compound	space group	case	experimental value	method	result
tetragonal Ca₂SbTaO₆	P4/mmm	-	-	r2SCAN meta-GGA	density ρ 5.724 g cm⁻³; avg. NN distance rNN 2.189 Å; lattice parameter a 4.111 Å; c 8.221 Å; mean Ca-site bond distance (CN = 12) 2.908 Å
CoLaScO4	I4mm	-	-	DFT (PBEsol)	density ρ 6.386 g cm⁻³; avg. NN distance rNN 1.989 Å; lattice parameter a 3.683 Å; c 11.76 Å; mean Co-site bond distance (CN = 5) 1.895 Å
Mg7Se2Te5	R3m	-	-	DFT (PBE)	density ρ 3.561 g cm⁻³; avg. NN distance rNN 2.718 Å; lattice parameter a 4.495 Å; c 77.23 Å; mean Mg-site bond distance (CN = 4) 2.757 Å
tetragonal CdSnO₂	P4mm	-	-	PBE+D3(BJ)	density ρ 6.416 g cm⁻³; avg. NN distance rNN 2.221 Å; lattice parameter a 3.968 Å; c 4.326 Å; mean Cd-site bond distance (CN = 4) 2.243 Å
cubic palladium silicide (Pd₂Si)	Fm3̄m	-	Pd2Si (P-62m): density = 9.59 g/cm³	DFT (PBE)	density ρ 8.506 g cm⁻³; avg. NN distance rNN 2.481 Å; lattice parameter a 5.730 Å; mean Pd-site bond distance (CN = 4) 2.481 Å
tetragonal Fe₃PtNi₂	P4/mmm	-	-	DFT (PBE)	density ρ 10.80 g cm⁻³; avg. NN distance rNN 2.540 Å; lattice parameter a 2.614 Å; c 10.80 Å; mean Ni-site bond distance (CN = 12) 2.555 Å
PbMoO5	Amm2	-	-	DFT (PBEsol)	density ρ 6.033 g cm⁻³; avg. NN distance rNN 1.925 Å; lattice parameter a 3.788 Å; cell length b 3.768 Å; c 14.78 Å; mean Pb-site bond distance (CN = 5) 2.171 Å
spinel CdCr2S4	Fd-3m	spins alternating (001) planes	CdCr2S4 (spinel, Fd-3m): density = 4.259 g/cm³ (theoretical density of fully dense material)	DFT (PBEsol)	density ρ 4.400 g cm⁻³; avg. NN distance rNN 2.398 Å
C15 ZrCo2	Fd-3m	-	density = 8.46 g/cm³, a = 6.9 Å (C15)	DFT (PBE)	density ρ 8.483 g cm⁻³; avg. NN distance rNN 2.577 Å; lattice parameter a 6.892 Å; mean Co-site bond distance (CN = 6) 2.437 Å
rhombohedral Y₃AlO₆	R3	-	-	DFT (PBEsol)	density ρ 5.188 g cm⁻³; avg. NN distance rNN 2.032 Å; lattice parameter a 5.521 Å; mean Y-site bond distance (CN = 6) 2.276 Å
Li2CuAs	Fm-3m	-	-	DFT (PBEsol)	density ρ 4.855 g cm⁻³; avg. NN distance rNN 2.567 Å; lattice parameter a 5.929 Å; mean As-site bond distance (CN = 8) 2.567 Å
tetragonal MgPdGa₆	P4/mmm	-	-	DFT (PBE)	density ρ 6.013 g cm⁻³; avg. NN distance rNN 2.643 Å; lattice parameter a 4.055 Å; c 9.223 Å; mean Mg-site bond distance (CN = 16) 3.359 Å
rhombohedral WZr₄C₅	R3̄m	-	-	DFT (PBE)	density ρ 8.123 g cm⁻³; avg. NN distance rNN 2.301 Å; lattice parameter a 3.276 Å; c 40.17 Å; mean Zr-site bond distance (CN = 6) 2.340 Å
orthorhombic hafnium titanate (HfTiO₄)	Cmmm	-	HfTiO4 (Pbcn): density = 7.21 g/cm³	DFT-LDA	density ρ 7.242 g cm⁻³; avg. NN distance rNN 1.966 Å; lattice parameter a 6.567 Å; cell length b 6.613 Å; c 3.066 Å; shortest Ti nearest-neighbor distance 1.938 Å
orthorhombic WMoV₂O₈	Cmmm	-	-	DFT-LDA	density ρ 7.027 g cm⁻³; avg. NN distance rNN 1.911 Å; lattice parameter a 6.596 Å; cell length b 6.723 Å; c 5.432 Å; mean Mo-site bond distance (CN = 6) 1.988 Å
rhombohedral CdMnTe₂	R3̄m	-	-	DFT (PBE)	density ρ 6.628 g cm⁻³; avg. NN distance rNN 2.935 Å; lattice parameter a 4.172 Å; c 21.07 Å; mean Te-site bond distance (CN = 6) 2.984 Å